When the lithium-titanium pair (Li_Al–Ti_Al) in AlN (charge +1, spin 1, about C1 symmetry, nucleus: Ti with 4 N at 1.84 to 1.94 Å, part of the defect, 5.0 Å from the atom with the most spin) is calculated with HSE06 (remark: transition-metal guests' couplings missed their lab check; the ground state is unsure), the A_iso(⁴⁷Ti) is -0.26 MHz and the ⁴⁷Ti anisotropic hyperfine coupling b (A∥ = a + 2b) is 0.05 MHz.
We ran PBEsol on HSE06 geometries on cadmium replacing titanium in tetragonal SrTiO₃ (space group I4/mcm) (charge -1, spin 1/2, about C1 symmetry, nucleus: Ti with 6 O at 1.87 to 2.05 Å, 2.02 Å from the atom with the most spin) (remark: this charge is never the stable one; some of the distortion may be the host's own) and found that its A_iso(⁴⁷Ti) is 3.27 MHz, its ⁴⁷Ti anisotropic hyperfine coupling b (A∥ = a + 2b) is 0.09 MHz, its CQ(⁴⁷Ti) is -25.3 MHz and its site spin magnetisation (Voronoi-cell integration) is -0.017 electrons.
When the aluminum-fluorine pair (Al_Ti–F_O) in rutile TiO₂ (space group P4₂/mnm) (charge -1, spin 1/2, about C1 symmetry, nucleus: Ti with 6 O at 1.98 to 2.04 Å, with the most spin) is calculated with r2SCAN on HSE06 geometries (remark: hardly checked against measurements for such a metal; much of the isotropic part may be the PAW potential's error; the orbital term is left out, and may be large; in a test radical the isotropic part was over 25% off the all-electron value), the A_iso(⁴⁷Ti) is 8.67 MHz.